{"formula": "sodium plutonium chloride (Na2PuCl6)", "sg": "C2/m", "xc": "GGA-PBEsol", "average distance from Na to its 5 nearest neighbors [angstrom]": 2.815}